First-principles data

- AlBiGa$_4$P$_2$Sb$_2$ [Cm, #8]: DFT-r2SCAN mass density 5.316 g/cm3, mean NN distance 2.491 Å, a 13.78 Å, cell parameter along the b axis 4.172 Å, c-axis length 10.24 Å, lattice parameter β (conventional cell) 119.5 deg
- Cd$_4$MgSe$_3$Te$_2$ [P1, #1]: DFT-PBEsol mass density 5.330 g/cm3, mean NN distance 2.647 Å, a 6.224 Å, cell parameter along the b axis 7.616 Å, c-axis length 7.620 Å, mean Cd-site bond distance (CN = 4) 2.702 Å
- InSb$_6$ScY$_4$ [Cm, #8]: DFT-r2SCAN mass density 4.843 g/cm3, mean NN distance 2.931 Å, a 15.30 Å, cell parameter along the b axis 5.074 Å, c-axis length 11.01 Å, lattice parameter β (conventional cell) 91.50 deg
- BaLa2ZrO6 [R3]: DFT-PBEsol mass density 6.027 g/cm3, mean NN distance 2.213 Å, a 6.076 Å, c-axis length 15.57 Å, mean Ba-site bond distance (CN = 6) 2.698 Å
- ordered InCl$_{0.4}$Br$_{0.6}$ [C2/m, #12]: DFT-r2SCAN mass density 4.241 g/cm3, mean NN distance 3.214 Å, a 15.43 Å, cell parameter along the b axis 4.648 Å, c-axis length 11.03 Å, lattice parameter β (conventional cell) 118.9 deg
- CaGaInLa [F-43m, #216]: DFT-r2SCAN mass density 5.416 g/cm3, mean NN distance 3.308 Å, a 7.639 Å, mean In-site bond distance (CN = 8) 3.308 Å
- Al$_2$AsIn$_2$P$_3$ [P3m1, #156]: DFT-r2SCAN mass density 3.966 g/cm3, mean NN distance 2.447 Å, a 4.041 Å, c-axis length 13.36 Å, mean In-site bond distance (CN = 4) 2.546 Å
- CaGaIrSi [R3m, #160]: DFT-r2SCAN mass density 6.973 g/cm3, mean NN distance 2.615 Å, a 4.126 Å, c-axis length 16.00 Å, mean Si-site bond distance (CN = 6) 2.578 Å